{"formula": "cubic cobaltosic oxide", "xc": "r2SCAN+U", "density [g/cm³]": 6.05, "experiment": "density = 6.07 g/cm³ (288 to 298 K)"}
{"formula": "Chevrel-phase MgMo3Se4", "sg": "P-1", "xc": "r²SCAN", "density [g/cm³]": 6.24, "energy above competing phases [meV/atom]": -2, "cohesive energy [eV/atom]": 4.38}
{"formula": "TaCu3Po3Se", "sg": "R3m", "xc": "r²SCAN", "density [g/cm³]": 8.30, "energy above competing phases [meV/atom]": 15, "cohesive energy [eV/atom]": 3.78}
{"formula": "Al8O7Cl8", "sg": "Cmm2", "xc": "r2SCAN+rVV10", "density [g/cm³]": 2.89, "energy above competing phases [meV/atom]": 78, "cohesive energy [eV/atom]": 5.12}
{"formula": "Hf4TiN4", "sg": "I4/m", "xc": "r²SCAN", "density [g/cm³]": 12.12, "energy above competing phases [meV/atom]": 53, "cohesive energy [eV/atom]": 7.19, "states at Fermi level [per eV per atom]": 0.36}
{"formula": "Ca12Hf5GeO24", "sg": "P-1", "xc": "r²SCAN", "density [g/cm³]": 5.62, "energy above competing phases [meV/atom]": 30, "cohesive energy [eV/atom]": 6.45}
{"formula": "Ba6ZnSnO2", "sg": "Amm2", "xc": "r²SCAN", "density [g/cm³]": 5.18, "energy above competing phases [meV/atom]": 155, "cohesive energy [eV/atom]": 3.52, "states at Fermi level [per eV per atom]": 0.23}
{"formula": "CsThAgPo3", "sg": "Cmcm", "xc": "r2SCAN+rVV10", "density [g/cm³]": 7.83, "energy above competing phases [meV/atom]": -40, "cohesive energy [eV/atom]": 3.88}
{"formula": "Ti3GeSiN6", "sg": "P21/m", "case": "no spin", "xc": "r²SCAN", "density [g/cm³]": 4.78, "cohesive energy [eV/atom]": 6.00, "states at Fermi level [per eV per atom]": 0.236}
{"formula": "Co2ZnGe", "sg": "Fm-3m", "xc": "r²SCAN", "density [g/cm³]": 9.22, "energy above competing phases [meV/atom]": 41, "cohesive energy [eV/atom]": 3.73, "states at Fermi level [per eV per atom]": 0.34}
{"formula": "RbCu2PaS4", "sg": "C2/m", "xc": "r²SCAN", "density [g/cm³]": 4.89, "energy above competing phases [meV/atom]": -88, "cohesive energy [eV/atom]": 4.64}
{"formula": "BaSrPt2O6", "sg": "P21/m", "xc": "r²SCAN", "density [g/cm³]": 8.02, "energy above competing phases [meV/atom]": 8, "cohesive energy [eV/atom]": 4.95}
{"formula": "Ac4Ti3O12", "sg": "R-3", "xc": "r²SCAN", "density [g/cm³]": 8.37, "energy above competing phases [meV/atom]": -11, "cohesive energy [eV/atom]": 6.93}
{"formula": "CsZnCoTe3", "sg": "C2221", "xc": "r2SCAN+rVV10", "density [g/cm³]": 5.40, "energy above competing phases [meV/atom]": 154, "cohesive energy [eV/atom]": 2.96, "states at Fermi level [per eV per atom]": 0.24}
{"formula": "ThAl4C4", "sg": "I4/m", "xc": "r²SCAN", "density [g/cm³]": 5.72, "cohesive energy [eV/atom]": 5.97}
{"formula": "spinel HgAl2S4", "xc": "r2SCAN+rVV10", "density [g/cm³]": 4.67, "energy above competing phases [meV/atom]": -17, "cohesive energy [eV/atom]": 3.92, "experiment": "density = 4.68 g/cm³ (spinel, metastable high-pressure phase, X-ray density)"}
{"formula": "Ni2RuWRe2O11F", "sg": "P-1", "xc": "r²SCAN", "density [g/cm³]": 8.48, "cohesive energy [eV/atom]": 5.63}
{"formula": "BaScSiO4F", "sg": "C2/c", "xc": "r²SCAN", "density [g/cm³]": 4.32, "energy above competing phases [meV/atom]": 62, "cohesive energy [eV/atom]": 6.40}
{"formula": "La3B3N", "sg": "R3m", "xc": "r²SCAN", "density [g/cm³]": 5.58, "cohesive energy [eV/atom]": 5.75}
{"formula": "V3Ni9Cu4", "sg": "P21/m", "xc": "r²SCAN", "density [g/cm³]": 8.82, "energy above competing phases [meV/atom]": 30, "cohesive energy [eV/atom]": 4.60, "states at Fermi level [per eV per atom]": 0.58}
{"formula": "Sr4La5In5Ta2O24", "sg": "P-1", "xc": "r²SCAN", "density [g/cm³]": 6.89, "energy above competing phases [meV/atom]": 36}
{"formula": "Hf8N", "sg": "Pnnm", "xc": "r²SCAN", "density [g/cm³]": 13.13, "energy above competing phases [meV/atom]": 7, "cohesive energy [eV/atom]": 6.66, "states at Fermi level [per eV per atom]": 0.58}
{"formula": "NiRhAl2", "sg": "Fm-3m", "xc": "r²SCAN", "density [g/cm³]": 7.10, "cohesive energy [eV/atom]": 5.18, "states at Fermi level [per eV per atom]": 0.60}
{"formula": "VNiP", "sg": "Pnma", "xc": "r²SCAN", "density [g/cm³]": 6.67, "energy above competing phases [meV/atom]": -38, "cohesive energy [eV/atom]": 5.07, "states at Fermi level [per eV per atom]": 0.50}
{"formula": "K6Tl3Hg10VS20", "sg": "C2", "xc": "r2SCAN+rVV10", "density [g/cm³]": 5.50, "energy above competing phases [meV/atom]": 44, "cohesive energy [eV/atom]": 2.76}
{"formula": "LaY2W2N7", "sg": "Cmc21", "xc": "r²SCAN", "density [g/cm³]": 8.13, "cohesive energy [eV/atom]": 6.45}
{"formula": "K2PdC2", "sg": "P-3m1", "xc": "r²SCAN", "density [g/cm³]": 2.91, "energy above competing phases [meV/atom]": -25, "cohesive energy [eV/atom]": 4.27}
{"formula": "Cu3Fe2IrO6", "sg": "C2/m", "xc": "r²SCAN", "density [g/cm³]": 7.13, "energy above competing phases [meV/atom]": 76, "cohesive energy [eV/atom]": 4.78}
{"formula": "Er3Zn4Si4", "sg": "P-6m2", "xc": "r²SCAN", "density [g/cm³]": 7.06, "states at Fermi level [per eV per atom]": 0.299}
{"formula": "chalcopyrite copper indium ditelluride", "xc": "r²SCAN", "density [g/cm³]": 5.94, "energy above competing phases [meV/atom]": -31, "cohesive energy [eV/atom]": 3.07, "experiment": "density = 6.1 g/cm³ (chalcopyrite), cohesive energy = 2.78 eV per atom (mass spectrometry)"}
{"formula": "Hg5Cd5Te2S8", "sg": "P-4", "xc": "r2SCAN+rVV10", "density [g/cm³]": 6.41, "energy above competing phases [meV/atom]": 34, "cohesive energy [eV/atom]": 2.46}
{"formula": "Hf4CuAu3", "sg": "Pmm2", "xc": "r²SCAN", "density [g/cm³]": 15.18, "energy above competing phases [meV/atom]": 123, "cohesive energy [eV/atom]": 5.32, "states at Fermi level [per eV per atom]": 0.63}